Simulation summary

- copper (110) (clean starting surface, added sulfur coverage 8.4 nm⁻²), recoil ejection of S from the surface, single recoil event of 6.292 eV, outermost S knocked outward at 0° to the surface normal, 4 S-Cu bonds to the substrate, 0.72 nm² supercell at 0 K: r²SCAN molecular dynamics backward pull on the S atom 96.49 fs into the trajectory 0.68 eV/Å, backward pull on the S atom 133.91 fs into the trajectory 0.25 eV/Å